Calculations on Co₂B(111) [I4/mcm, tetragonal] with DFT-r2SCAN yield a surface energy of 2.87 J/m2.
Calculations on BaLaMgRuO₆(211) [I-4, tetragonal] with DFT-r2SCAN (remark: may be polar) yield a surface energy of 1.40 J/m2.